Simulation summary

slab model of the monoclinic ZrO2 (-111) surface (P21/c, free-standing, 6 cation layers), clean surfaces, 2 Y substituting for Zr and 1 O vacancy per 44 Å² cell, dopants in the subsurface (second) cation layer
functional: r2SCAN on r2SCAN+rVV10 geometries
remark: the same calculation in r2SCAN+rVV10 missed its lab check; includes a move of the O vacancy to the surface
ΔE_seg of Y from the middle of the slab (favorable if < 0): -0.503 eV per Y

the gas-phase dissociative electron attachment e⁻ + P(NEtMe)2(OH) → P(NEtMe)(OH) + NEtMe⁻
functional: PBE0-D3(BJ)//ωB97X-D3(BJ)
remark: not checked against measurements
thermochemical threshold Eth(0 K): 2.40 eV

CH3O adsorbed on Ir(111) precovered with 7.8 CO per nm², 1.03 nm² cell
functional: RPBE//rev-vdW-DF2
remark: the same calculation in rev-vdW-DF2 missed its lab check on clean surfaces; the layer rearranges into a higher form than its reference, and a lower one may exist
energy of formation from CH4(g), H2O(g) and H2(g): 2.47 eV
change in adsorbate binding energy from the clean surface (positive = weakened, negative = strengthened): 0.49 eV

gaseous IrF6, name: iridium hexafluoride
functional: G0W0@ωB97X-D3(BJ)//ωB97X-D3(BJ)
remark: not checked against measurements
ionisation energy of occupied level 13, counted from the highest, degenerate levels grouped: 38.3 eV

reaction Ni(CO)4* → Ni(CO)3* + CO* on Ni-terminated δ-Ni2Si(100) (axes b < a < c) precovered with 7.6 H per nm², supercell area of 1.05 nm²
functional: harmonic transition-state theory on RPBE//rev-vdW-DF2
remark: the layer rearranges into a higher form than its reference, and a lower one may exist; an adsorbed state may be short-lived; it may split as it lands; the barrier may be too high, as the path starts above the reactants' lowest state; may be too fast, as any rise to the separated fragments isn't counted
200 °C forward rate constant, log10(k/s⁻¹): 6.4
300 °C forward rate constant, log10(k/s⁻¹): 7.4
400 °C forward rate constant, log10(k/s⁻¹): 8.1

SiO2/Si(110) interface, O atom (bonded to 2 Si at 1.60 to 1.68 Å with an angle of 124°; 3.2 Å from the defect's centre; 4.3 Å into the amorphous SiO2 from the interface) at a Si dangling bond (backed by two O and one Si) with added O (charge -1; 1.8 Å into the amorphous SiO2 from the interface) in a stack
functional: HSE06 ΔSCF
remark: atoms' shifts narrowly missed their lab check; one small model of the interface
EB(O 1s, with defect) − EB(O 1s, same atom without defect): -1.53 eV

bare W(110), band of the symmetric Mo-C stretch of C bonded to Mo and O (one mode per cell) at the reacting site after the step Mo(CO)6 → Mo(CO)5* + CO*, 1.1 nm² cell
functional: r2SCAN+rVV10
remark: the product may have lower forms
avg. bond length (stretching bonds): 2.036 Å
Cartesian IFC between the bonded atoms in the bond direction: 6.7 eV/Å²
relative weight of the specified vibration in the band: 55 %

polar Pca2₁ Hf0.5Zr0.5O2 containing Ca on 6.25% of cation sites together with compensating O-site vacancies on 3.12% of O sites, (111) thin film, in-plane biaxial strain -2%, one Hf15Zr15Ca2O62 quasirandom supercell, homogeneous ferroelectric switching along the Pbcm path in which O²⁻ penetrates the cation planes
functional: r2SCAN+rVV10
transition-state cell volume normalised by the number of cation sites: 32.73 Å³
theoretical band gap Eg (at the transition state): 3.94 eV

SiMe3Cl adsorbed on bare WC(0001), ending in W, coverage 1.14 per nm², reacted: split into SiC3H9 (on W) and Cl (on W), 1 Si-Cl bond opened
functional: r2SCAN+rVV10
remark: this method missed its lab check; other products may be lower
adsorption energy of the reacted state relative to the gas-phase molecule (negative if exothermic): -2.49 eV

α-quartz SiO2(0001) with 9.7 F per nm², after adsorbing 1.4 HF per nm², 1.44 nm² cell
functional: r2SCAN+rVV10
remark: a rebuilt layer, which a real surface needn't reach
Bader charge state (average net charge) of newly added F attached to 1 Si: -0.86 e
mean F-Si bond length for added F bonded to 1 Si: 1.569 Å

the reaction SiH3CH3* → SiH2CH3* + H* on Si-terminated NiSi2(111) precovered with 1.7 PF3 per nm², 1.15 nm² cell
functional: r2SCAN+rVV10//rev-vdW-DF2
remark: the same calculation in rev-vdW-DF2 missed its lab check on clean surfaces' barriers
intrinsic activation energy of the surface step, from the adsorbed reactant: 0.75 eV
Ea,app (from the gas-phase reactant): 0.44 eV
difference in gas-referenced transition-state energy between the covered and clean surfaces (covered − clean): 0.04 eV

m-ZrO2, Zr-site In, charge 0, spin 1/2, about C1 symmetry, nucleus: O with 2 Zr at 2.02 to 2.15 Å and 1 In at 2.12 Å, 3.04 Å from the atom with the most spin
functional: DD-PBE0 on HSE06 geometries
remark: a lower, rearranged state exists
¹⁷O Fermi contact term: -1.95 MHz
anisotropic part b of the ¹⁷O hyperfine interaction (A∥ = a_iso + 2b): -3.51 MHz
¹⁷O quadrupolar coupling constant CQ: -2.66 MHz
net spin within the atom's Voronoi cell: 0.018 electrons